* MoF$_6$(a) → MoF$_5$(a) + F(a) on the Mo(110) facet: rev-vdW-DF2 (remark: this method missed its lab check; the saddle is mainly another motion than the bond's breaking) energy of the transition state relative to the gas-phase reactant -1.94 eV
* CH$_3$CH$_2$CH$_3$(a) → CH$_3$CH$_2$CH$_2$(a) + H(a) on the Ru(0001) facet: RPBE//rev-vdW-DF2 energy of the transition state relative to the gas-phase reactant 1.25 eV